DFT results

DD-r²SCANH run on Ag2 Br4 Ca1 (#12) finished: calculated band gap = 4.41 eV
hybrid DFT (HSE06) run on Be1 Ca1 H1 N1 (#156) finished: calculated band gap = 2.86 eV
hybrid DFT (HSE06) run on Mg2Pt2ZnIn (P-4m2), at 8 GPa finished: calculated band gap = 0.00 eV
hybrid DFT (HSE06) run on ScIn3S6 (R32), R32 order with 38% unlike pairs finished: calculated band gap = 2.29 eV
r²SCANh run on C34H42N6NiS4 (#2), under an applied pressure of 2 GPa finished: calculated band gap = 1.10 eV
r²SCAN50 run on In1 S1 (#58), uniaxial strain ∥ [001]: +1.5% finished: calculated band gap = 4.75 eV [measured: unstrained In1 S1 (orthorhombic, Pnnm): band gap 1.9 eV]
hybrid DFT (HSE06) run on Al1 Ga4 Ir1 (#140), (001)-plane biaxial strain: -2.4% finished: calculated band gap = 0.00 eV
DFT (r2SCAN) run on Al5 As4 In1 P2 (#156), under an applied pressure of 2 GPa finished: calculated band gap = 0.93 eV